Computed values

Si(100)-(2×1), with one NH2 and one H on each dimer, and every NH2 on the same side of the row versus amorphous SiO2 with 4.1 OH per nm², initial uptake of Mo(CO)6 with no inhibitor, P_prec = 10 Pa | transition-state theory on ωB97M-V//r2SCAN+rVV10 (no better than guessing on published processes) (remark: r2SCAN+rVV10 missed its lab check on sticking probabilities; first steps on ideal surfaces, not a film's selectivity; one patch of a glass that a learned potential made; the slab has a lower form; this approach missed its lab check on selectivity) | log10 of the uptake rate on nitrided silicon over that on SiO2 at 150 °C -7.7 | log10 of the uptake rate on nitrided silicon over that on SiO2 at 250 °C -6.2 | log10 of the uptake rate on nitrided silicon over that on SiO2 at 350 °C -5.1